Calculations on Zn₂Ru₃Si [Cmmm] (lattice fixed to that of Ru₃Al₂Si) with optB88-vdW yield a calculated band gap of 0.0 eV.
Calculations on ordered Sr₀.₂Ca₀.₈S [C2/m] with HSE12s yield a calculated band gap of 3.5 eV.
Calculations on Ba₂TeCl₂ [P-3m1] with HSEsol yield a calculated band gap of 3.6 eV.
With r²SCAN+rVV10, we obtain for B2 NiHf a calculated band gap of 0.0 eV.
With DFT (r2SCAN), we obtain for MoTaN₂ [P321] a calculated band gap of 0.0 eV.
With optPBE-vdW, we obtain for NO2 [P-1] a calculated band gap of 2.4 eV.
Calculations on 2H delafossite cuprous aluminate (uniaxial strain ε = -3% along [1-100]) with GLLB-SC yield a calculated band gap of 3.3 eV.
Calculations on CrTiAg₂S₄ [P2/m] with mBEEF yield a calculated band gap of 0.0 eV.
Calculations on GeSnS₃Se [Pm] with HISS yield a calculated band gap of 1.4 eV.
With hybrid DFT (HSE06), we obtain for molybdenum trisulfide (MoS₃) [Pbcn] (remark: doubtful: it relaxed to a cell whose proportions differ from the given one's by over 8%) a calculated band gap of 2.1 eV.
Calculations on Cu₂SbTe [P-6m2] with LDA (VWN) yield a calculated band gap of 0.0 eV.
With hybrid DFT (HSE06), we obtain for Ni₂Y₂Te [P-6m2] (under biaxial strain of -1% in the (0001) plane) a calculated band gap of 0.0 eV.